We ran PBEsol + SOC + Landauer transport on the tantalum-containing Σ = 3 (112)[1-10] symmetrical tilt boundary in face-centred cubic Ir (substituting for Ir, 2.76 solute atoms per nm²) (remark: the same calculation in r2SCAN missed its lab check on pure metals' clean boundaries; the solute hardly binds there; the solute's site lies off the boundary plane; may not be converged) and found that its solute-induced increase in specific grain boundary resistance is 0.14 fΩ m², its RA product is 0.741 fΩ m², its mean reflection coefficient for electrons is 58.5 % and its specific Landauer conductance (per unit area) is 0.7889 ×10¹⁵ S/m².